{"compound": "Ru(CH₂CHCHCH₂)* → Ru* + CH₂CHCHCH₂* on the Ru(0001) surface", "method": "harmonic transition-state theory on r²SCAN+rVV10//rev-vdW-DF2", "remark": "the same calculation in rev-vdW-DF2 missed its lab check on barriers", "log10 k_fwd (s⁻¹) at 200 °C": 8.1, "log10 k_fwd (s⁻¹) at 300 °C": 8.9, "log10 k_fwd (s⁻¹) at 400 °C": 9.5, "common logarithm of the rate constant of the back reaction in s⁻¹ per site, at 300 °C and unit coverages": 7.0}
{"compound": "surface reaction MoCl₄_ads → MoCl₃_ads + Cl_ads on Mo(110) with 10.7 × 10¹⁴ cm⁻² of preadsorbed H", "system": "in-plane cell area 1.12 nm²", "method": "harmonic transition-state theory on rev-vdW-DF2", "remark": "this method missed its lab check on clean surfaces' barriers; it may split as it lands; may be too fast, as any rise to the separated fragments isn't counted", "log10 k_fwd (s⁻¹) at 200 °C": 9.9, "log10 k_fwd (s⁻¹) at 300 °C": 10.4, "log10 k_fwd (s⁻¹) at 400 °C": 10.7}